compound & symmetry & system & functional & remark & ⁶⁹Ga quadrupolar coupling constant C$_Q$ [MHz] & Voronoi spin population of the atom [electrons] \\
\hline
wurtzite GaN & P6$_3$mc & Li-on-Ga substitution next to an As-on-N substitution, charge +1, spin 1/2, about C1 symmetry, nucleus: Ga with 4 N at 1.90 to 1.97 Å, 3.22 Å from the atom with the most spin & DD-PBE0 on HSE06 geometries & a lower, rearranged state exists & -14.3 & -0.002 \\